Computed values

When 2H-Si (biaxial ε_∥ = +2.4%, (0001) plane) is calculated with SCC-DFTB (tight binding), the energy difference ΔE with respect to the unstrained lattice is 15.89 meV/atom and the mean in-plane stress σ_∥ (positive = tensile) is 5.035 GPa.

We ran MACE-MPA-0 (machine-learned potential) on tetragonal perovskite BaTiO3 (biaxial ε_∥ = -0.5%, (100) plane) and found that its energy difference ΔE with respect to the unstrained lattice is 0.377 meV/atom and its mean in-plane stress σ_∥ (positive = tensile) is -0.919 GPa.

When ordered AlP0.5As0.5 (P3m1, no. 156) (under uniaxial strain of -1.6% in the [0001] direction) is calculated with SevenNet-l3i5 (machine-learned potential), the energy difference ΔE with respect to the unstrained lattice is 2.116 meV/atom and the tension-positive uniaxial stress is -1.922 GPa.

When a two-dimensional structure of CdPb3O4 (under an in-plane biaxial strain of +0.8%) is calculated with rev-vdW-DF2, the energy difference ΔE with respect to the unstrained lattice is 0.569 meV/atom and the mean in-plane stress (σ_xx + σ_yy)/2 (negative in compression) is 0.770 N/m.

When CdCo2O3 (C2/m, no. 12) (biaxial ε_∥ = +2%, (001) plane) is calculated with PET-OMat-S (machine-learned potential) (remark: doubtful), the energy difference ΔE with respect to the unstrained lattice is 6.308 meV/atom and the mean in-plane stress σ_∥ (positive = tensile) is 4.533 GPa.

When ordered Hg0.5Zn0.5Se (P3m1, no. 156) (biaxial ε_∥ = +0.8%, (10-10) plane) is calculated with DFT-PBE, the energy difference ΔE with respect to the unstrained lattice is 0.670 meV/atom and the mean in-plane stress σ_∥ (positive = tensile) is 0.619 GPa.

We ran rigid-ion Morse (force field) on ZnSnO3 (R32) (+2% biaxial strain in the (0001) plane, other dimensions held) and found that its energy difference ΔE with respect to the unstrained lattice is 9.909 meV/atom and its mean in-plane stress σ_∥ (positive = tensile) is 6.712 GPa.

When TiPdGe2 (Pmn21, no. 31) (+3.38% shear deformation between [001] and [100]) is calculated with PET-OMAD-S (machine-learned potential), the energy difference ΔE with respect to the unstrained lattice is 1.305 meV/atom and the σ_shear is 0.819 GPa.

When HfTaTiVSi8 (Cm, no. 8) (under uniaxial strain of +1% in the [010] direction) is calculated with MACE-MPA-0 (machine-learned potential), the energy difference ΔE with respect to the unstrained lattice is 0.984 meV/atom and the tension-positive uniaxial stress is 2.144 GPa.

We ran rigid-ion Morse (force field) on ordered Mg0.5Zn0.5O (P3m1, no. 156) (biaxial ε_∥ = +2%, (0001) plane) and found that its energy difference ΔE with respect to the unstrained lattice is 3.550 meV/atom and its mean in-plane stress σ_∥ (positive = tensile) is 2.024 GPa.

When In4P2AsSb (P-4m2, no. 115) (biaxial ε_∥ = -0.75%, (001) plane) is calculated with DFT-PBEsol, the energy difference ΔE with respect to the unstrained lattice is 0.784 meV/atom and the mean in-plane stress σ_∥ (positive = tensile) is -0.586 GPa.

We ran PET-OMat-S (machine-learned potential) on Ca3Ga8 (Immm, no. 71) (biaxial ε_∥ = +1%, (001) plane) and found that its energy difference ΔE with respect to the unstrained lattice is 1.249 meV/atom and its mean in-plane stress σ_∥ (positive = tensile) is 0.902 GPa.

When beta-tridymite SiO2 (P63/mmc, no. 194) (+2.25% shear deformation between [0001] and [1-100]) is calculated with non-SCC DFTB (tight binding), the energy difference ΔE with respect to the unstrained lattice is 1.217 meV/atom and the σ_shear is 1.069 GPa.

When 4H-SiC (P63mc) (-1.6% biaxial strain in the (0001) plane) is calculated with EDIP (force field), the energy difference ΔE with respect to the unstrained lattice is 8.667 meV/atom and the mean in-plane stress σ_∥ (positive = tensile) is -8.527 GPa.

We ran Stillinger-Weber (force field) on ordered CdS0.75Se0.25 (R3m, no. 160) (biaxial ε_∥ = +1%, (0001) plane) and found that its energy difference ΔE with respect to the unstrained lattice is 2.061 meV/atom and its mean in-plane stress σ_∥ (positive = tensile) is 1.278 GPa.

We ran PET-OMat-S (machine-learned potential) on a two-dimensional structure of PbO (under an in-plane biaxial strain of +3%) and found that its energy difference ΔE with respect to the unstrained lattice is 12.06 meV/atom and its mean in-plane stress (σ_xx + σ_yy)/2 (negative in compression) is 1.458 N/m.

We ran PET-MAD-S 1.6 (machine-learned potential) on YNbO4 (P2/c, no. 13) (biaxial ε_∥ = +1.6%, (001) plane) and found that its energy difference ΔE with respect to the unstrained lattice is 5.141 meV/atom and its mean in-plane stress σ_∥ (positive = tensile) is 4.054 GPa.

We ran SevenNet-0 (machine-learned potential) on B20 RuGe (P213) (-1% biaxial strain in the (111) plane) and found that its energy difference ΔE with respect to the unstrained lattice is 1.298 meV/atom and its mean in-plane stress σ_∥ (positive = tensile) is -1.503 GPa.

We ran DFT-PBE on Ge2Bi2Te5 (Cm, no. 8) ((001) in-plane biaxial strain of +1.6%, no out-of-plane cell relaxation) and found that its energy difference ΔE with respect to the unstrained lattice is 3.780 meV/atom and its mean in-plane stress σ_∥ (positive = tensile) is 1.172 GPa.

We ran DFT-r2SCAN on a two-dimensional structure of HfSeTe (under an in-plane biaxial strain of +0.75%) and found that its energy difference ΔE with respect to the unstrained lattice is 0.915 meV/atom and its mean in-plane stress (σ_xx + σ_yy)/2 (negative in compression) is 0.571 N/m.

When Hf3ZrTa2N6 (C2) (-1.2% uniaxial strain along [001]) is calculated with PET-OMAD-S (machine-learned potential), the energy difference ΔE with respect to the unstrained lattice is 1.867 meV/atom and the tension-positive uniaxial stress is -4.527 GPa.

When In2Al3P2As3 (Cm, no. 8) (under uniaxial strain of +2.4% in the [001] direction) is calculated with DFT-PBE, the energy difference ΔE with respect to the unstrained lattice is 4.896 meV/atom and the tension-positive uniaxial stress is 2.675 GPa.

We ran PBE+D3(BJ) on Cu2InAlS4 (I-4, no. 82) (biaxial ε_∥ = -1%, (001) plane) and found that its energy difference ΔE with respect to the unstrained lattice is 0.944 meV/atom and its mean in-plane stress σ_∥ (positive = tensile) is -0.776 GPa.

When WMoS3Se (P3m1, no. 156) (biaxial ε_∥ = -1%, (0001) plane) is calculated with GFN1-xTB (tight binding) (remark: doubtful: it relaxed to a cell whose proportions differ from the given one's by over 8%), the energy difference ΔE with respect to the unstrained lattice is 2.287 meV/atom and the mean in-plane stress σ_∥ (positive = tensile) is -2.112 GPa.